{"formula": "La(SeO₃)F", "sg": "P1̄, No. 2", "xc": "DFT-r2SCAN", "hole mass (at 4° from a) [m_e]": 1.4, "hole mass (at 4° from b) [m_e]": 4.5, "hole mass (at 2° from the normal to the ab plane) [m_e]": 16}
{"formula": "Cs₃Pb₂F₇", "sg": "I4/mmm, No. 139", "xc": "DFT-r2SCAN", "hole mass (in the ab plane) [m_e]": 0.41}
{"formula": "C₃₃H₃₄BLiN₂O₆", "sg": "P1, No. 1", "xc": "r²SCAN+rVV10", "hole mass (at 10° from [111]) [m_e]": 6.7, "hole mass (at 14° from [1−10]) [m_e]": 18, "hole mass (at 8° from [10−1]) [m_e]": 30}
{"formula": "KSc(SeO₄)₂", "sg": "C2/m, No. 12", "xc": "DFT-r2SCAN", "hole mass (along b) [m_e]": 2.2, "hole mass (at 18° from [10−1]) [m_e]": 2.8}
{"formula": "lanthanum orthoantimonate", "sg": "P2₁/c, No. 14", "xc": "DFT-r2SCAN", "hole mass (at 19° from the normal to the bc plane) [m_e]": 2.0, "hole mass (along b) [m_e]": 2.4, "hole mass (at 19° from c) [m_e]": 3.7}
{"formula": "BaBiO(AsO₄)", "sg": "C2/m, No. 12", "xc": "DFT-r2SCAN", "hole mass (at 16° from [10−1]) [m_e]": 1.7, "hole mass (along b) [m_e]": 2.0, "hole mass (at 21° from [101]) [m_e]": 4.6}
{"formula": "BaScF₅", "sg": "C2/c, No. 15", "xc": "DFT-r2SCAN", "hole mass (at 22° from [101]) [m_e]": 8.0, "hole mass (at 9° from [10−1]) [m_e]": 32}
{"formula": "Cs₃RbK₄Cl₈", "sg": "R3̄m, No. 166", "xc": "r²SCAN+rVV10", "hole mass (in the ab plane) [m_e]": 6.9, "hole mass (along c) [m_e]": 5.9}
{"formula": "silicon(IV) oxide", "sg": "Cm, No. 8", "xc": "DFT-r2SCAN", "hole mass (along b) [m_e]": 28}
{"formula": "SrCa2Te3", "sg": "P-3m1", "xc": "r²SCAN+rVV10", "hole mass (in the ab plane) [m_e]": 0.64, "hole mass (along c) [m_e]": 0.57}
{"formula": "Cs₃Ca₂SnCl₉", "sg": "P3̄m1, No. 164", "xc": "r²SCAN+rVV10", "hole mass (in the ab plane) [m_e]": 4.5, "hole mass (along c) [m_e]": 42}
{"formula": "In₅Br₄Cl", "sg": "R3̄m, No. 166", "xc": "r²SCAN+rVV10", "hole mass (in the ab plane) [m_e]": 0.29, "hole mass (along c) [m_e]": 0.33}
{"formula": "C10H10N8Ni", "sg": "P-1", "xc": "r²SCAN+rVV10", "hole mass (at 4° from a) [m_e]": 14}
{"formula": "KNaVO₃", "sg": "C2/c, No. 15", "xc": "r²SCAN+U", "hole mass (at 7° from [10−1]) [m_e]": 3.3, "hole mass (at 4° from [101]) [m_e]": 6.5}
{"formula": "PbTi(BO3)2", "sg": "R-3", "xc": "DFT-r2SCAN", "hole mass (in the ab plane) [m_e]": 2.8, "hole mass (along c) [m_e]": 2.7}
{"formula": "Rb₄Cd₃F₁₀", "sg": "I4/mmm, No. 139", "xc": "DFT-r2SCAN", "hole mass (in the ab plane) [m_e]": 1.2}